Simulation summary

CoTaN2 (P-6m2) by DFT-PBE → calculated band-gap energy 0.00 eV
monoclinic NaOH (P21/m), +2.25% biaxial strain in the (010) plane by GW (G0W0 from PBE) → calculated band-gap energy 5.71 eV